First-principles data

Formula	Space group	Case	Functional	Remark	Result
BaPd2S4	P21/m	point defect Sb_S (next to 1 S), substituted fraction x = 1/16	DD-RSH-CAM	-	total spin moment ms of the cell 1 μB
Hf3S4Se4V	Pm	point defect P_Se (site 3 of 4), with 25% phosphorus	HSE06+D3(BJ)	-	total spin moment ms of the cell 0.003 μB; largest local magnetic moment (spin contribution) 0.195 μB
wolframite InNbO4	-	point defect Zn_Nb, substituted fraction x = 1/4	SCAN+rVV10	-	total spin moment ms of the cell 3 μB; largest local magnetic moment (spin contribution) 0.735 μB
rhombohedral BiFeO3	R3c	point defect Zn_Bi, substituted fraction x = 1/6	GGA-PBEsol	doubtful: the cell isn't fully relaxed	total spin moment ms of the cell 1 μB; largest local magnetic moment (spin contribution) 3.551 μB
hexagonal BMg3N3	-	point defect Mn_Mg (3-fold site), substituted fraction x = 1/24	TASK	-	total spin moment ms of the cell 4.972 μB; largest local magnetic moment (spin contribution) 4.408 μB
ordered CdSe0.6Te0.4	Cm	point defect P_Te (site 1 of 2), substituted fraction x = 1/6	r²SCAN	doubtful	total spin moment ms of the cell 0.426 μB; largest local magnetic moment (spin contribution) 0.068 μB
B20 RuSi	-	point defect Ir_Ru, substituted fraction x = 1/16	N12	doubtful: the moment doesn't fit the electron count, so bands are partly filled on this k-mesh	total spin moment ms of the cell 0.557 μB; largest local magnetic moment (spin contribution) 0.068 μB
Cs2O13V5	I4mm	point defect S_O (site 4 of 4), substituted fraction x = 1/26	GGA-PBEsol	-	total spin moment ms of the cell 1.984 μB; largest local magnetic moment (spin contribution) 0.458 μB
montebrasite (AlHLiO5P)	-	point defect Ge_P, substituted fraction x = 1/4	GGA-PBEsol	-	total spin moment ms of the cell 1 μB; largest local magnetic moment (spin contribution) 0.236 μB
D0c AlPt3	-	point defect Cr_Al, substituted fraction x = 1/8	r²SCAN	doubtful	total spin moment ms of the cell 3.022 μB
Ga4N3P	I-42m	point defect V_N (q = 0) (site 2 of 2), supercell size: 32 atoms	r²SCAN	doubtful: the moment doesn't fit the electron count, so bands are partly filled on this k-mesh	total spin moment ms of the cell 0.851 μB; largest local magnetic moment (spin contribution) 0.067 μB
Cr5NaSe8	C2/m	point defect Se_i (q = 0), supercell size: 28 atoms	PBEsol+SOC	-	total spin moment ms of the cell 30 μB; largest local magnetic moment (spin contribution) 3.041 μB; maximum magnitude of the site-projected orbital moment 0.005 μB